Calculated properties

ZrHf4N5 in No. 166, +3% biaxial strain parallel to (010)
functional: AM05
average volume per atom: 12.0 A^3/atom

Al3GaSb4 in P-43m
functional: DFT-PBE
average volume per atom: 30.2 A^3/atom

Rb2CuFeF6 in I4/mmm
functional: PBE+U
average volume per atom: 16.1 A^3/atom

CrNb3N4 in No. 44, -1.5% biaxial strain parallel to (010)
functional: DFT-PBEsol
average volume per atom: 9.8 A^3/atom